Simulation summary

3-atom Mo cluster on TiN(111), with a full layer of O in the places of the next N, and H on one O in three, unreacted on the surface
functional: PBEsol
remark: the same calculation in r2SCAN+rVV10 missed its lab check; rests on an intact structure that is metastable against reacting with the surface; an idealized termination; the flat form isn't level
energy of the heaped or upright form less the flat-lying form: 0.00 eV

Ag-doped stepped Mo(321) (one dopant atom on the Mo site 4.0 Å below the surface)
functional: rev-vdW-DF2
h_Ag above the clean-surface top atomic plane: -3.98 Å
Ag displacement from the ideal lattice site: 0.02 Å
closest silver–molybdenum contact distance: 2.77 Å
QTAIM charge of Ag: -0.58 e
maximum host-atom displacement: 0.10 Å